DFT results

When Co1 Pt1 Si2 [Pmc2_1] (+3.38% shear deformation between [100] and [010]) is calculated with PET-OMat-S (machine-learned potential), the E_strain is 5.475 meV atom⁻¹ and the shear component of the stress tensor is 3.836 GPa.
When CdZn4Te5 [I-4m2] (+1% uniaxial strain along [001], other dimensions held) is calculated with bond-order (force field), the E_strain is 0.635 meV atom⁻¹ and the uniaxial normal stress (compression negative) is 0.705 GPa.
When α-boron [R-3m] (under uniaxial strain of -3% in the [1-100] direction) is calculated with PET-MAD-S 1.6 (machine-learned potential), the E_strain is 8.689 meV atom⁻¹ and the uniaxial normal stress (compression negative) is -13.07 GPa.
When MgZnO2 [Cm] (+2% uniaxial strain along [100], other dimensions held) is calculated with PET-OMat-S (machine-learned potential), the E_strain is 2.684 meV atom⁻¹ and the uniaxial normal stress (compression negative) is 3.477 GPa.
We ran PET-OMat-S (machine-learned potential) on Al1 Ga1 Se3 [C2/m] (-1% equibiaxial strain in (001)) and found that its E_strain is 1.738 meV atom⁻¹ and its mean in-plane stress σ_∥ (positive = tensile) is -1.250 GPa.
We ran CHGNet 0.3.0 (machine-learned potential) on Co3 Ge1 Si2 Ti3 [P-6] (+1% equibiaxial strain in (0001)) and found that its E_strain is 1.234 meV atom⁻¹ and its mean in-plane stress σ_∥ (positive = tensile) is 1.369 GPa.
We ran SevenNet-0 (machine-learned potential) on Ge4 Pb1 Se3 Te2 [R3m] (-1.2% equibiaxial strain in (0001)) and found that its E_strain is 1.069 meV atom⁻¹ and its mean in-plane stress σ_∥ (positive = tensile) is -0.689 GPa.
We ran PET-MAD-S 1.6 (machine-learned potential) on tetragonal PTO [P4mm] (under uniaxial strain of -1% in the [001] direction) and found that its E_strain is 0.054 meV atom⁻¹ and its uniaxial normal stress (compression negative) is -0.171 GPa.
When ZnSnO3 (zinc metastannate) [P2/c] (-3% equibiaxial strain in (001)) is calculated with MACE-MPA-0+D3(BJ) (machine-learned potential), the E_strain is 15.60 meV atom⁻¹ and the mean in-plane stress σ_∥ (positive = tensile) is -7.506 GPa.
When InGaN2 [P3m1] (+1.2% uniaxial strain along [0001]) is calculated with AM05, the E_strain is 1.531 meV atom⁻¹ and the uniaxial normal stress (compression negative) is 3.112 GPa.
When Al3 As2 Sb1 [I-4m2] (+2% biaxial strain in (001), no Poisson relaxation) is calculated with r²SCAN, the E_strain is 9.221 meV atom⁻¹ and the mean in-plane stress σ_∥ (positive = tensile) is 2.837 GPa.
When Ge1 Pt2 Ru2 Si3 [Pm] (+3% equibiaxial strain in (001)) is calculated with GGA-PBE, the E_strain is 22.60 meV atom⁻¹ and the mean in-plane stress σ_∥ (positive = tensile) is 7.867 GPa.